Simulation summary

formation of CH₃COOH and SiH(OSiH₃)₃ from CH₃C(O)OOH and SiH(SiH₃)(OSiH₃)₂ in aqueous solution, pure water as a continuum only, non-dissociated solutes at 1 mol/L | LC-ωPBE-D3(BJ)/SMD//B3LYP-D4 (remark: checked against only a few measurements) | Gibbs free energy change for the reaction at 25 °C -544.7 kJ/mol
the aqueous reaction CH3C(O)OOH + SiF(OH)2(SiH3) → CH3COOH + SiF(OH)2(OSiH3), undissociated molecules at 1 mol/L in pure water, no explicit solvent | ωB97M-V/C-PCM//B3LYP-D4 (remark: checked against only a few measurements) | Gibbs free energy change for the reaction at 25 °C -548.0 kJ/mol
the aqueous reaction Br2 + GaCl2(AsH2)(H2O) → AsH2Br + GaBrCl2(H2O), undissociated molecules at 1 mol/L in pure water, no explicit solvent | LC-ωPBE-D3(BJ)/SMD//B3LYP-D4 (remark: checked against only a few measurements) | Gibbs free energy change for the reaction at 25 °C -206.9 kJ/mol
formation of CH₃COOH and Si(OH)(SiH₃)₂(OSiH₃) from CH₃C(O)OOH and Si(OH)(SiH₃)₃ in aqueous solution, pure water as a continuum only, non-dissociated solutes at 1 mol/L | DLPNO-CCSD(T)/CBS//B3LYP-D4 plus ωB97M-V/SMD solvation (remark: checked against only a few measurements) | Gibbs free energy change for the reaction at 25 °C -526.4 kJ/mol
formation of SiF(OH)(SiH₃)(OSiH₃) and H₂ from HF and SiH(OH)(SiH₃)(OSiH₃) in aqueous solution, pure water as a continuum only, non-dissociated solutes at 1 mol/L | r²SCAN-D4/SMD//B3LYP-D4 (remark: checked against only a few measurements; the continuum hydrates HF too weakly) | Gibbs free energy change for the reaction at 25 °C -134.1 kJ/mol
formation of Si(OH)₂(CH₃)(ONH₂) and SiH₃(OH) from Si(OH)₂(CH₃)(OSiH₃) and NH₂OH in aqueous solution, pure water as a continuum only, non-dissociated solutes at 1 mol/L | LC-ωPBE-D3(BJ)/SMD//B3LYP-D4 (remark: checked against only a few measurements) | Gibbs free energy change for the reaction at 25 °C 21.3 kJ/mol
aqueous reaction H2O + Sc(OH)2(OSc(OH)2(H2O))(H2O) → Sc(OH)3(H2O) + Sc(OH)3(H2O), pure water as a continuum only, non-dissociated solutes at 1 mol/L | ωB97M-V/C-PCM//B3LYP-D4 (remark: checked against only a few measurements) | Gibbs free energy change for the reaction at 25 °C 41.1 kJ/mol
the aqueous reaction HF + Si(OH)(NH2)2(NHSiH3) → SiH3(NH2) + SiF(OH)(NH2)2, undissociated molecules at 1 mol/L in pure water, no explicit solvent | PBE0-D3(BJ)/SMD//B3LYP-D4 (remark: checked against only a few measurements; the continuum hydrates HF too weakly) | Gibbs free energy change for the reaction at 25 °C -78.6 kJ/mol
H₂O + In(OH)₂(NHInF(OH)(H₂O))(H₂O) → In(OH)₂(NH₂)(H₂O) + InF(OH)₂(H₂O) in aqueous solution, pure water as a continuum only, non-dissociated solutes at 1 mol/L | ωB97M-V/C-PCM//B3LYP-D4 (remark: checked against only a few measurements) | Gibbs free energy change for the reaction at 25 °C 8.1 kJ/mol
reaction of Si(NH₂)₃(NHCH₃) with H₃PO₄ in aqueous solution to form CH₃(NH₂) and Si(NH₂)₃(OP(O)(OH)₂), pure water as a continuum only, non-dissociated solutes at 1 mol/L | DLPNO-CCSD(T)/CBS//B3LYP-D4 plus ωB97M-V/SMD solvation (remark: checked against only a few measurements) | Gibbs free energy change for the reaction at 25 °C -90.8 kJ/mol
the aqueous reaction NH3 + Si(OH)3(OSiH3) → Si(OH)3(NH2) + SiH3(OH), undissociated molecules at 1 mol/L in pure water, no explicit solvent | ωB97M-V/SMD//B3LYP-D4 (remark: checked against only a few measurements) | Gibbs free energy change for the reaction at 25 °C 49.1 kJ/mol | reaction energy (electronic, no ZPE or thermal corrections) 53.6 kJ/mol
transformation of SiF₃(OS(O)₂(OH)) into H₂SO₄ and SiF₃(OH) by reaction with H₂O under aqueous conditions, pure water as a continuum only, non-dissociated solutes at 1 mol/L | PBE0-D3(BJ)/SMD//B3LYP-D4 (remark: checked against only a few measurements) | Gibbs free energy change for the reaction at 25 °C -49.8 kJ/mol
formation of GeCl₂(OH)(OOH) and GeH₃(OH) from H₂O₂ and GeCl₂(OH)(OGeH₃) in aqueous solution, pure water as a continuum only, non-dissociated solutes at 1 mol/L | r²SCAN-D4/SMD//B3LYP-D4 (remark: checked against only a few measurements) | Gibbs free energy change for the reaction at 25 °C 20.7 kJ/mol
formation of CH₃COOH and Si(OH)(GeH₃)(SiH₃)₂ from CH₃C(O)OOH and SiH(GeH₃)(SiH₃)₂ in aqueous solution, pure water as a continuum only, non-dissociated solutes at 1 mol/L | ωB97M-V/C-PCM//B3LYP-D4 (remark: checked against only a few measurements) | Gibbs free energy change for the reaction at 25 °C -392.1 kJ/mol
reaction SiF₃(OSiH₃) + H₃PO₄ → SiF₃(OP(O)(OH)₂) + SiH₃(OH) in aqueous solution, pure water as a continuum only, non-dissociated solutes at 1 mol/L | r²SCAN-D4/SMD//B3LYP-D4 (remark: checked against only a few measurements) | Gibbs free energy change for the reaction at 25 °C 24.9 kJ/mol
reaction H₃PO₄ + Si(OH)(SiH₃)₃ → Si(OH)(SiH₃)₂(OP(O)(OH)₂) + SiH₄ in aqueous solution, pure water as a continuum only, non-dissociated solutes at 1 mol/L | PBE0-D3(BJ)/SMD//B3LYP-D4 (remark: checked against only a few measurements) | Gibbs free energy change for the reaction at 25 °C -74.3 kJ/mol
formation of AsH₃ and In(OH)₃(H₂O) from H₂O and In(OH)₂(AsH₂)(H₂O) in aqueous solution, pure water as a continuum only, non-dissociated solutes at 1 mol/L | r²SCAN-D4/SMD//B3LYP-D4 (remark: checked against only a few measurements) | Gibbs free energy change for the reaction at 25 °C 41.3 kJ/mol
transformation of Zr(OH)₃(OZrF(OH)₂) into ZrF₂(OH)₂ and Zr(OH)₄ by reaction with HF under aqueous conditions, pure water as a continuum only, non-dissociated solutes at 1 mol/L | ωB97M-V/C-PCM//B3LYP-D4 (remark: checked against only a few measurements) | Gibbs free energy change for the reaction at 25 °C -47.3 kJ/mol
formation of NH₃ and SiF₃(OH) from SiF₃(NH₂) and H₂O in aqueous solution, pure water as a continuum only, non-dissociated solutes at 1 mol/L | ωB97M-V/C-PCM//B3LYP-D4 (remark: checked against only a few measurements) | Gibbs free energy change for the reaction at 25 °C -37.5 kJ/mol
formation of HCl and SiF₂(SiH₃)(OSiH₃) from SiF₂(SiH₃)₂ and HOCl in aqueous solution, pure water as a continuum only, non-dissociated solutes at 1 mol/L | DLPNO-CCSD(T)/CBS//B3LYP-D4 plus ωB97M-V/SMD solvation (remark: checked against only a few measurements) | Gibbs free energy change for the reaction at 25 °C -470.2 kJ/mol
the aqueous reaction [PH(O)2(OCH2CH3)]⁻ + H2O → CH3CH2OH + [PH(O)2(OH)]⁻, undissociated molecules at 1 mol/L in pure water, no explicit solvent | r²SCAN-D4/SMD//B3LYP-D4 (remark: checked against only a few measurements) | Gibbs free energy change for the reaction at 25 °C -3.6 kJ/mol
the aqueous reaction Si(NH2)3(NHSiH3) + H2O → SiH3(NH2) + Si(OH)(NH2)3, undissociated molecules at 1 mol/L in pure water, no explicit solvent | PBE0-D3(BJ)/SMD//B3LYP-D4 (remark: checked against only a few measurements) | Gibbs free energy change for the reaction at 25 °C -36.6 kJ/mol
formation of H₂O and Si(OSiH₃)₄ from H₂O₂ and Si(SiH₃)(OSiH₃)₃ in aqueous solution, pure water as a continuum only, non-dissociated solutes at 1 mol/L | ωB97M-V/SMD//B3LYP-D4 (remark: checked against only a few measurements) | Gibbs free energy change for the reaction at 25 °C -545.4 kJ/mol | reaction energy (electronic, no ZPE or thermal corrections) -561.2 kJ/mol
reaction CH₃COOH + Si(CH₃)₃(OSiH₃) → Si(CH₃)₃(OC(O)(CH₃)) + SiH₃(OH) in aqueous solution, pure water as a continuum only, non-dissociated solutes at 1 mol/L | LC-ωPBE-D3(BJ)/SMD//B3LYP-D4 (remark: checked against only a few measurements) | Gibbs free energy change for the reaction at 25 °C 20.8 kJ/mol